First-principles data

- Ba₂SbVO₆ in #225: GGA-PBEsol magnetic moment 0.20 μB per atom
- Si₂CGe in #122, (001)-plane biaxial strain: -1%: GGA-PBEsol electron effective mass 0.23 electron masses